Computed values

According to HSE, MgIrRuCoC (Pmm2) (4 + 4 superlattice) (remark: doubtful: it includes the strain energy of another functional's geometry) has an E$_{form}$ of 0.0 eV atom⁻¹.
At the r²SCAN level, CuAl2-type Ta$_{2}$Ni shows an E$_{form}$ of -0.2 eV atom⁻¹.
At the GGA-PBEsol level, Ta4ReWCr2 (Pmm2) shows an E$_{form}$ of -0.1 eV atom⁻¹.
According to BLYP, Ba4Pt2AuZn (P-6m2) (remark: doubtful: it includes the strain energy of another functional's geometry) has an E$_{form}$ of -0.7 eV atom⁻¹.
At the RPA@r2SCAN level, TiRhNi$_{4}$ (F$\bar{4}$3m) shows an E$_{form}$ of -0.3 eV atom⁻¹.
According to r²SCAN, Fe$_{4}$Ti$_{2}$SiGe (P4/mmm) (1 + 1 superlattice) has an E$_{form}$ of -0.4 eV atom⁻¹.
According to rev-vdW-DF2, Cu$_{3}$Ir (P6$_{3}$/mmc) (remark: doubtful: it includes the strain energy of another functional's geometry) has an E$_{form}$ of 0.2 eV atom⁻¹.
According to GGA-PBEsol, Ta2Rh2Cu2Ni3Pt3 (R3m) (2 + 2 superlattice) has an E$_{form}$ of -0.2 eV atom⁻¹.